Calculated properties

r2SCAN meta-GGA predicts that Y2Cu4GaSi3 [#115] has a formation enthalpy of -0.58 eV atom⁻¹.
r2SCAN+rVV10 predicts that Fr2Pd3US6 [#69] has a formation enthalpy of -1.13 eV atom⁻¹.